Computed values

ScAlGe(130) slab (space group Cmcm, orthorhombic), outermost layer Ge, subsurface Sc by r2SCAN meta-GGA → outward shift δz of outer Ge atoms with respect to mid-slab 0.05 Å
HfNb8(310) slab (space group C2/m, monoclinic), outermost layer HfNb8, subsurface HfNb8 by r2SCAN meta-GGA → outward shift δz of outer Nb atoms with respect to mid-slab -0.12 Å, outward shift δz of outer Hf atoms with respect to mid-slab 0.00 Å
MgV2O4(110) slab (space group I41/a, tetragonal), outermost layer half a layer of Mg, subsurface V2O4, pattern: 2 of 2 that end so by r²SCAN+U → outward shift δz of outer Mg atoms with respect to mid-slab -0.89 Å
CsCl-type RhAl(110) slab, outermost layer RhAl, subsurface RhAl by r2SCAN meta-GGA → outward shift δz of outer Rh atoms with respect to mid-slab -0.09 Å, outward shift δz of outer Al atoms with respect to mid-slab 0.07 Å
LaRh2ZnSi(101) slab (space group P4/nmm, tetragonal), outermost layer half a layer of La, subsurface RhZn by r2SCAN meta-GGA → outward shift δz of outer La atoms with respect to mid-slab -0.28 Å
Sc3Rh4Zn(0001) slab (space group R-3m, rhombohedral), outermost layer half a layer of Zn, subsurface Rh by r2SCAN meta-GGA → outward shift δz of outer Zn atoms with respect to mid-slab -0.20 Å
Nb6O (space group C2/m), (001) surface, ending in half a plane of O over 2 Nb by r2SCAN meta-GGA → outward shift δz of outer O atoms with respect to mid-slab -0.21 Å
Zr4GaC3(10-12) slab (space group P63/mmc, hexagonal), outermost layer half a layer of Zr, subsurface C, Ga, half a layer of Zr, ZrC, half a layer of Zr, Zr, 2 C, C, Ga, Zr, half a layer of Zr and ZrC by r2SCAN meta-GGA → outward shift δz of outer Zr atoms with respect to mid-slab -0.27 Å
C15H16AgN3O3S (space group P-1), (100) surface, ending in H (out of CH3S) over half a plane of H, C, half a plane of H, CH2S (out of CH3S) and C by r²SCAN+rVV10 → outward shift δz of outer H atoms with respect to mid-slab 0.05 Å
La4Ni2Zn3(10-1) slab (space group P2/m, monoclinic), outermost layer Ni, subsurface La by r2SCAN meta-GGA → outward shift δz of outer Ni atoms with respect to mid-slab -2.05 Å
β-SiB3(010) slab, outermost layer half a layer of Si, subsurface Si by r2SCAN meta-GGA → outward shift δz of outer Si atoms with respect to mid-slab -0.77 Å
Ag2SeO4(111) slab (space group Fddd, orthorhombic), outermost layer Ag, subsurface O by r2SCAN meta-GGA → outward shift δz of outer Ag atoms with respect to mid-slab -0.42 Å
TlCuHfSe3(010) slab (space group Cmcm, orthorhombic), outermost layer half a layer of Tl, subsurface 2 Se by r2SCAN meta-GGA → outward shift δz of outer Tl atoms with respect to mid-slab -0.44 Å
PaCl4(101) slab (space group I41/amd, tetragonal), outermost layer Cl, subsurface Cl and 2 Cl by r²SCAN+rVV10 → outward shift δz of outer Cl atoms with respect to mid-slab 0.39 Å
LiLa2OsO6(001) slab (space group P21/c, monoclinic), outermost layer half a layer of La2O2, subsurface 2 O, LiOs, 2 O, La2O2 and 2 O by r2SCAN meta-GGA → outward shift δz of outer O atoms with respect to mid-slab 0.02 Å, outward shift δz of outer La atoms with respect to mid-slab -0.49 Å
BaPbSi2O6(010) slab (space group Cmcm, orthorhombic), outermost layer Ba, subsurface 4 O by r2SCAN meta-GGA → outward shift δz of outer Ba atoms with respect to mid-slab -0.47 Å
MgCr2O4(130) slab (space group Cmcm, orthorhombic), outermost layer O, subsurface Mg by r²SCAN+U → outward shift δz of outer O atoms with respect to mid-slab 0.06 Å
V2Te2O7F2(010) slab (space group P-1, triclinic), outermost layer O, subsurface F by r²SCAN+U+rVV10 → outward shift δz of outer O atoms with respect to mid-slab -0.01 Å
Ba3CoSb2O9(0001) slab (space group P63/mmc, hexagonal), outermost layer half a layer of Co, subsurface BaO3 by r²SCAN+U → outward shift δz of outer Co atoms with respect to mid-slab -0.76 Å
U2W3Si4 (space group P21/c), (100) surface, ending in Si over U by r2SCAN meta-GGA → outward shift δz of outer Si atoms with respect to mid-slab 0.00 Å
Nb5Ga3 (space group I4/mcm), (100) surface, ending in Nb over Ga by r2SCAN meta-GGA → outward shift δz of outer Nb atoms with respect to mid-slab -0.32 Å
BaAu2GeSe4(001) slab (space group I222, orthorhombic), outermost layer AuSe2, subsurface BaGe by r²SCAN+rVV10 → outward shift δz of outer Se atoms with respect to mid-slab 0.08 Å, outward shift δz of outer Au atoms with respect to mid-slab 0.03 Å
EuPdGa3(110) slab (space group Cmcm, orthorhombic), outermost layer Ga, subsurface 2 Ga by r2SCAN meta-GGA → outward shift δz of outer Ga atoms with respect to mid-slab -0.06 Å
Rb2NbF6(0001) slab (space group P-3m1, trigonal), outermost layer Rb, subsurface 3 F by r2SCAN meta-GGA → outward shift δz of outer Rb atoms with respect to mid-slab -0.16 Å